Calculated properties

We ran HSE06 on AgPb₄O₄Cl in P4/n, #85 and found that its theoretical E_g is 3.02 eV.
When Pt2InSn in Pmmn is calculated with r2SCAN, the enthalpy of formation is -0.63 eV per atom.
When Sn₄SbAs₂ in I-42m, #121 is calculated with r2SCAN+rVV10, the DOS at the Fermi level (SOC included) is 0.32 per eV per atom.
We ran r2SCAN+rVV10 on FrEuCl₃ in P4/mbm, #127 and found that its Bader partial charge averaged over Fr sites is 0.89 e, its Bader partial charge averaged over Eu sites is 1.58 e and its Bader partial charge averaged over Cl sites is -0.82 e.
When ScZrZnIn in Pmmm, #47 is calculated with r2SCAN, the cell volume per atom is 20.4 A^3/atom.
When Pd₃Ag₂Sn in Cmmm, #65 is calculated with r2SCAN, the V_zz(Ag) is -2.58 ×10²¹ V/m², the electric field gradient asymmetry η at the silver nucleus is 0.71, the V_zz(Sn) is 5.85 ×10²¹ V/m² and the electric field gradient asymmetry η at the tin nucleus is 0.59.
We ran r2SCAN+rVV10 on K4Na2BiAs in P-6m2 and found that its electron DOS effective mass is 0.12 mₑ, its CB effective density of states at 300 K is 1.1e+18 per cm³, its energy of the next conduction band above the lowest one is 1.91 eV, its hole effective mass m_p* is 1.9 mₑ, its density of states effective mass of holes is 3.7 mₑ and its effective density of states in the valence band at 300 K is 1.8e+20 per cm³.
We ran r2SCAN+rVV10 on C₁₂H₁₆AgClN₄O₆ in P-42₁c, #114 and found that its V_zz(Cl) is -0.026 ×10²¹ V/m², its electric field gradient asymmetry η at the chlorine nucleus is 0.00, its absolute value of the nuclear quadrupole coupling constant of chlorine is 0.051 MHz and its highest NQR transition frequency for Cl is 0.025 MHz.
When Ca₇IrN₆ in Ibam, #72 is calculated with r2SCAN, the elastic constant C11 is 189 GPa, the elastic constant C12 is 52.3 GPa, the elastic constant C13 is 44.7 GPa, the elastic constant C22 is 208 GPa, the elastic constant C23 is 52.0 GPa and the elastic constant C33 is 136 GPa.
We ran HSE06 on LiSbS₂ in C2/c, #15 and found that its theoretical E_g is 0.89 eV.
We ran r2SCAN on ThTc₄Ge₂ in Cmmm, #65 and found that its Ge–Ge nearest-neighbor distance is 2.54 Å, its Tc–Tc nearest-neighbor distance is 2.54 Å, its Tc–Ge nearest-neighbor distance is 2.56 Å and its Th–Ge nearest-neighbor distance is 3.20 Å.
When Tl₂CdSnO₆ in R3, #146 is calculated with HSE06, the theoretical E_g is 1.12 eV.
We ran r2SCAN on the 119Sn Mössbauer spectrum of LaPd₂SnSb in P4/nmm, #129 and found that its Sn isomer shift δ (vs. CaSnO₃ or SnO₂) is 1.71 mm/s, its QS(Sn) is -0.05 mm/s, its V_zz(Sn) is 0.56 ×10²¹ V/m² and its electric field gradient asymmetry η at the tin nucleus is 0.00.
We ran r2SCAN on AgHgPuO5 in C2/c and found that its magnitude of m_s(Pu) with SOC is 0.95 μB.
When Lu₂Sc₃S₆ in C2/m, #12 is calculated with r2SCAN, the average volume of lutetium atoms by Bader partitioning is 13.7 Å^3, the average volume of scandium atoms by Bader partitioning is 10.6 Å^3 and the average volume of sulfur atoms by Bader partitioning is 26.6 Å^3.
We ran r2SCAN on Cs₂Cu₃TiF₁₂ in P2₁/c, #14 and found that its Ti–F nearest-neighbor distance is 1.87 Å, its Cu–F nearest-neighbor distance is 1.90 Å and its Cs–F nearest-neighbor distance is 3.09 Å.
We ran r2SCAN shifted to the HSE06 gap on K2SbO2(PO4) in Pnma and found that its refractive index n_a at 589 nm is 1.64, its refractive index at 589 nm for light polarized along b is 1.66 and its refractive index n in the crystallographic c direction at λ = 589 nm is 1.63.
We ran r2SCAN on WMo₄Si₃ in I4/mcm, #140 and found that its wavelength of the reflectance dip is 580 nm and its reflectance at the dip is 50 %.
When Ag₅Bi in Cmmm, #65 is calculated with r2SCAN, the CIELAB lightness L* is 86, the CIELAB red-green coordinate a* is 3, the b* value is 4 and the colour coordinate C* (CIELAB) is 5.
We ran r2SCAN on BaMg₂CrN₄ in Pmn2₁, #31 and found that its rate of change of the band gap with pressure is 14.7 meV/GPa, its theoretical ∂E_g/∂(ln V) is -1.49 eV, its theoretical direct-gap volume deformation potential a_V is -1.49 eV and its B is 101 GPa.
When La3RhPt2Sn3 in P-62m is calculated with r2SCAN, the cell volume per atom is 23.6 A^3/atom.
We ran r2SCAN on Ca₅Mg₄ in C2/m, #12 (remark: metallic, and in good metals electrons carry most of the heat) and found that its B/G ratio is 2.31, its P-wave velocity V_P is 4.81 km/s, its transverse acoustic velocity is 2.52 km/s, its mean sound velocity v_m is 2.82 km/s, its Debye characteristic temperature is 262 K and its glass limit of κ_lat is 0.53 W/m·K.
We ran r2SCAN on Sc₂CrFe₃ in P6₃/mmc, #194 and found that its volume-normalised absorption cross-section of a small spherical particle in water over 400–700 nm is 14 μm²/μm³ and its volume-normalised absorption cross-section of a small spherical particle in water over 700–1350 nm is 5.0 μm²/μm³.
We ran r2SCAN on CaYCu₂Ge₂ in P-3m1, #164 and found that its unscreened free-electron (Drude) plasma energy is 3.59 eV, its minimum Drude plasma frequency over polarization directions is 1.49 eV, its lowest plasmon energy ħω_pl is 2.91 eV, its width Δ(ħω) of the transparency band above the plasmon is 0.00 eV, its quasi-static Q_LSPR (−ε_1/ε_2) at 633 nm is 0.47 and its fraction of incident sunlight absorbed by an opaque specimen is 43 %.
When ZrCo₂Al₅ in I4/mmm, #139 is calculated with r2SCAN, the cell volume per atom is 14.3 A^3/atom.
When Ca₆Ag₂S in P2₁/c, #14 is calculated with r2SCAN, the ρλ product along the least favorable axis is 34.0 ×10⁻¹⁶ Ω m².
When Na₃Ca₂BiO₆ in Fddd, #70 is calculated with r2SCAN, the bulk modulus B is 82 GPa.
When BaCuNiF₇ in C2, #5 is calculated with r2SCAN+U, the elastic constant C46 is 1.0 GPa.
We ran r2SCAN on V₄GaAl₄ in I4/mmm, #139 and found that its reflectivity for light of wavelength 450 nm is 53 %, its reflectivity for light of wavelength 550 nm is 56 %, its reflectivity for light of wavelength 633 nm is 52 % and its reflectivity for light of wavelength 650 nm is 51 %.
When La₃Mg₂Au₂Si₄ in Immm, #71 is calculated with r2SCAN, the DOS at the Fermi level (SOC included) is 0.41 per eV per atom.
We ran HSE06 on Sr₄SnRuO₈ in P4/mmm, #123 and found that its theoretical band gap in one spin channel is 1.21 eV.
We ran r2SCAN on Ti₃CrCo₂ in Cmmm, #65 and found that its ε″ (interband, 3 eV) is 24 and its ε″ (interband, 5 eV) is 9.6.